Computed values

| Formula | System | Theory | Remark | Mean bulk-based ionization potential (IP) of the top and bottom surfaces [eV] |
|---|---|---|---|---|
| free-standing Hf0.5Zr0.5O2 slab (parent phase: polar orthorhombic Pca21, orientation: (010), cation layers: 6) | polar axis c, Hf and Zr in alternate planes, 1×2 cell, bare | one-shot HSE06 on r2SCAN+rVV10 orbitals and geometries | this method missed its lab check; it may have no barrier to the lower form; only metastable; the k-mesh can miss a band edge | 8.48 |